Computed values

When Br on Se's site in zinc-blende ZnSe (F-43m) is calculated with r²SCAN with HSE06 band edges (remark: this method missed its lab check), the highest stable charge is 1 e and the lowest stable charge is 0.00 e.
When Sb at the Ta position (SbTa) in ferroelectric TaLiO3 is calculated with r²SCAN with HSE06 band edges, the highest stable charge is 1 e and the lowest stable charge is -2 e.
We ran HSE06 on Al at the Mo position (AlMo) in 2H-MoTe2 (remark: not checked against measurements) and found that its highest stable charge is 1 e and its lowest stable charge is -2 e.
When Gd on Zr's site in HfZrO4 (P21) (an ordered alloy) is calculated with r²SCAN with HSE06 band edges (remark: the carriers may be the host's own; a charge may not be stable; this method missed its lab check), the highest stable charge is 1 e.
We ran DD-RSH-CAM on a F interstitial (F_i) in GaP (remark: a lower state may be missing; this method missed its lab check) and found that its highest stable charge is 1 e and its lowest stable charge is -1 e.
When Cu at the Zr position (CuZr) in monoclinic ZrO2 (P2_1/c) is calculated with HSE06 (remark: the carriers may be the host's own; a charge may not be stable; a further charge may be stable; this method missed its lab check), the highest stable charge is 3 e.
We ran r²SCAN with HSE06 band edges on an Au interstitial (Au_i) in 4H-SiC (remark: a lower state may be missing; a charge may not be stable; the guest may have taken a host atom's site) and found that its highest stable charge is 3 e.
We ran r²SCAN+rVV10 with HSE06 band edges on Hf at the In position (HfIn) in InAs (remark: a further charge may be stable; this method missed its lab check) and found that its highest stable charge is 1 e and its lowest stable charge is 0.00 e.
When a Co interstitial (Co_i) in β-Ga2O3 is calculated with HSE06 (remark: a lower state may be missing; a charge may not be stable; the carriers may be the host's own; a further charge may be stable; this method missed its lab check), the highest stable charge is 4 e.
When Ti at the Dy position (TiDy) in cubic Dy2O3 (on the 8a site with 6 O neighbours at a mean 2.28 Å) is calculated with DD-RSH-CAM (remark: this method missed its lab check), the highest stable charge is 1 e and the lowest stable charge is -1 e.
When interstitial Mg in Al7BN8 (Cm) (an ordered alloy) is calculated with HSE06 (remark: a lower state may be missing; the carriers may be the host's own; a further charge may be stable; this method missed its lab check), the highest stable charge is 2 e.
We ran dielectric-dependent range-separated hybrid r²SCAN on substitutional W on the Zr site in freestanding 1T-ZrSe2 monolayer and found that its highest stable charge is 2 e and its lowest stable charge is -1 e.